methylated amorphous SiO2 with 2.8 × 10¹⁴ Si-CH3/cm² and 1.4 × 10¹⁴ OH/cm² (SiOCH model), tricarbonyl(trimethylenemethane)ruthenium adsorbed on a full inhibitor layer of octylphosphonic acid (bound by OctPO3H2 + OH* → PC8H18O3* + H2O; 0.7 per nm²), at a gas pressure of 10 Pa, in a 1.45 nm² simulation cell by transition-state theory on HSE06-D3(BJ)//r2SCAN+rVV10 (remark: not checked against measurements; one patch of a glass that a learned potential made; the slab may have a lower form; with estimated vibrations) → log10 of the equilibrium fractional coverage by the intact molecule, ignoring reactions (250 °C) -7.5